Computed values

compound  symmetry  functional  result
Ba2CuWO6  I4/mmm  r²SCAN  rms displacement at 298 K (O, c) 0.096 Å; rms displacement at 298 K (O, perpendicular to c) 0.086 Å
Cu2MnGaTe4  I-42m  r2SCAN+rVV10  rms displacement at 298 K (Te, c) 0.116 Å; rms displacement at 298 K (Te, perpendicular to c) 0.117 Å
orthorhombic CsPbBr3  Pnma  r2SCAN+rVV10  rms displacement at 298 K (Cs, a) 0.165 Å; rms displacement at 298 K (Cs, b) 0.163 Å; rms displacement at 298 K (Cs, c) 0.162 Å; rms displacement at 298 K (Pb, a) 0.160 Å; rms displacement at 298 K (Pb, b) 0.133 Å; rms displacement at 298 K (Pb, c) 0.152 Å
PtTe2 (platinum ditelluride)  #164  r2SCAN+rVV10  rms displacement at 298 K (Pt, c) 0.096 Å; rms displacement at 298 K (Pt, perpendicular to c) 0.072 Å; rms displacement at 298 K (Te, c) 0.097 Å; rms displacement at 298 K (Te, perpendicular to c) 0.082 Å